First-principles data

Within HSE06 on r²SCAN geometries, an O atom (bonded to 1 In, 1 Ga and 1 Zn at 1.88 to 2.25 Å) in amorphous InGaZnO4 with a low mass density of 4.75 g cm⁻³ (defect-free, quenched sample 3) (remark: such values missed their lab check; a learned potential made the glass) is found to have a quadrupole coupling C_Q of ¹⁷O of 3.88 MHz.